First-principles data

Cu3Cr4O12 in Im-3
functional: r²SCAN+U
DOS at the Fermi level: 0.22 per eV per atom

K4BaV2S8 in Ibam
functional: r²SCAN+rVV10
m_e*: 4.60 m0

B19 VPt in Pmma
functional: DFT-r2SCAN
average Bader charge of V: 1.18 e
average Bader charge of Pt: -1.18 e

SrAg6O4 in Pnna
functional: DFT-r2SCAN
E(VB) − E(VB−1): 0.00 eV